compound	space group	case	theory	remark	result
monoclinic HfO2	P21/c	Sr on Hf's site next to Ta on Hf's site, charge -1, atom: O with 1 Ta at 1.94 Å, 1 Hf at 1.99 Å and 1 Sr at 2.28 Å, 1.9 Å from the defect	PBEsol ΔSCF on r²SCAN geometries	such values missed their lab check	O 1s binding energy shift with respect to the corresponding site in the pristine bulk -0.25 eV; O 1s core-level binding energy shift relative to the average over O sites in the perfect crystal -0.49 eV
Ir(111)-(2×2) with 0.25 ML of O in fcc sites	-	surface O atom (bonded to 2 Ir, and to Ru of the adsorbate; 0.4 Å above the adsorbate-free surface's top heavy atom) beside the adsorbed product of the step Ru(EtCp)2 → Ru(EtCp)* + EtCp*, 0.98 nm⁻² coverage	r²SCAN ΔSCF on r²SCAN+rVV10 geometries	its lab check passed, but had no case like this; the product may have lower forms	E_B(O 1s) (E_F = 0, calibrated to one experimental line) 529.86 eV
a single Nb adatom at an A step (with a square microfacet) of Co(0001)	-	-	transition-state theory on RPBE	the same calculation in r2SCAN+rVV10 missed its lab check on barriers	single-path rate of terrace migration by hopping at 25 °C 1.7e+08 s⁻¹; single-path rate of terrace migration by hopping at 100 °C 1.2e+09 s⁻¹; single-path rate of terrace migration by hopping at 250 °C 1.1e+10 s⁻¹; single-path rate of terrace migration by hopping at 400 °C 3.7e+10 s⁻¹
Ta3N5 (amorphous)	-	reaction Ta-N + CH3OH → Ta-OCH3 + H-N of one molecule with one Ta-N bond, one 2.11 Å bond, chosen for its low-lying saddle point, between the attacked Ta (bonded to 6 N) and the leaving N (bonded to 4 Ta, at 95°, 119° and 148° to the bond)	transition-state theory on r²SCAN+rVV10	not checked against measurements; a learned potential made the glass; other bonds change too; may be several orders of magnitude too high; the search is unsure in glasses with a metal; the attacked bond doesn't fully break; no tunnelling or back reaction	log10 of the first-order rate constant in s⁻¹ at 25 °C for a molecule adjacent to the bond 4.4; reaction rate per bond at 25 °C in equilibrium with a gas reservoir at 1 bar (log10 of the value in s⁻¹) -16.3
Si(100)-(2×1), with one Cl on each dimer atom, after 3.4 exchanges per nm² of Cl for F	-	one impact of a neutral 25 eV Ar atom, incident along the normal, on a line that passes 1.55 Å from F 1.5 Å above the top and 1.89 Å from Si at the top, slab at 0 K	r²SCAN molecular dynamics	one trajectory, not a mean	highest recoil energy among the slab's fluorine atoms 3.20 eV
bilayer of a-Al2O3 on top of a-InGaZn4O7	-	O atom (bonded to 3 Al at 1.83 Å; 2.5 Å from the defect's centre; 5.0 Å into the amorphous Al2O3 from the interface) at an O vacancy with added N (charge -1; 5.3 Å into the amorphous Al2O3 from the interface) in a stack	PBEsol ΔSCF on HSE06 geometries	atoms' shifts narrowly missed their lab check; one small model of the interface	O 1s binding energy shift with respect to the same atom without the defect -1.13 eV; initial-state contribution to the O 1s core-level shift relative to the same atom without the defect -1.05 eV; ΔE_B^final(O 1s), screening term only, vs. the same atom without the defect -0.08 eV
monoclinic ZrO2	P21/c	Ge on Zr's site next to Y on Zr's site, charge 0, spin 1/2, about C1 symmetry, nucleus: Zr with 7 O at 2.07 to 2.21 Å, 2.18 Å from the atom with the most spin	DD-PBE0 on HSE06 geometries	a lower, rearranged state exists; the isotropic part lacks core polarization	b(⁹¹Zr) (axial hf coupling, A∥ = a + 2b) 0.30 MHz
alpha-Al2O3	-	substitutional W impurity at the Al site, total magnetization (μB): 2 for q = +1, 3 for q = 0	HISS	a lower state was found; such values missed their lab check	FWHM at 0 K of the luminescence from electron capture by a centre of charge +1 0.79 eV; luminescence band width at 0 K for capture of a hole by the defect with charge 0 0.74 eV
SnF4(001)	-	reaction Sn(HCOO)2* + F* + HCOOH(g) → Sn(HCOO)3* + HF(g) at a top Sn atom (originally bonded to 6 F), 1.65 nm² supercell	HSE06-D3(BJ)//r²SCAN+rVV10	not checked against measurements	ΔE_rxn for the ligand-uptake step 0.05 eV
H_i in the interfacial region of Si2N2O on Si(001)	-	1.3 Å into the Si from interface 2, bonded to 2 Si at charge +1, bonded to 1 Si at charge -1	HSE06	one site in one model	net magnetic moment (spin only) in charge state -1 0.00 μ_B; nearest-neighbor distance of the H atom, to Si, charge state -1 1.563 angstrom; atomic charge of H in the intrinsic atomic orbital basis, charge state -1 -0.15 e
CH3CH(CH2)CH3 overlayer on the Al/Cu-terminated η2-CuAl(001) surface, indexed with b < c < a	-	supercell area of 1.23 nm²	optB88-vdW//rev-vdW-DF2	not checked against measurements	mean formation energy per adsorbate at 0.8 per nm², against CH4(g) and H2(g) 1.58 eV; mean formation energy per adsorbate at 1.6 per nm², against CH4(g) and H2(g) 1.56 eV; mean formation energy per adsorbate at 2.4 per nm², against CH4(g) and H2(g) 1.58 eV; mean formation energy per adsorbate at 3.2 per nm², against CH4(g) and H2(g) 1.59 eV; mean formation energy per adsorbate at 4.1 per nm², against CH4(g) and H2(g) 1.68 eV; mean formation energy per adsorbate at 4.9 per nm², against CH4(g) and H2(g) 1.96 eV
Ta(OH)3Br2 + H2O → Ta(OH)4Br + HBr (gas-phase protonolysis)	-	-	transition-state theory with Eckart tunneling on ωB97M-V//ωB97X-D3(BJ)	this method missed its lab check on rates; overstated, as the saddle lies below the reactants	log10 k at 100 °C (high-pressure limit, k in cm³ molecule⁻¹ s⁻¹) -12.7; log10 k at 200 °C (high-pressure limit, k in cm³ molecule⁻¹ s⁻¹) -13.0; log10 k at 300 °C (high-pressure limit, k in cm³ molecule⁻¹ s⁻¹) -13.2; log10 k at 400 °C (high-pressure limit, k in cm³ molecule⁻¹ s⁻¹) -13.3